At the HSE06 level, AlBNP (space group C2/m) (at 5 GPa) shows a mean electron effective mass of 0.52 m_e.

At the LDA level, N (space group Immm) (remark: doubtful: it relaxed to a cell whose proportions differ from the given one's by over 8%) shows a mean electron effective mass of 1.38 m_e.

At the r²SCAN+rVV10 level, C8H9NOS (space group P-1) (at 1.5 GPa) (remark: doubtful) shows a mean electron effective mass of 2.91 m_e.

According to rVV10, C6H18Cr2N12 (space group R-3) (remark: doubtful) has a mean electron effective mass of 5.03 m_e.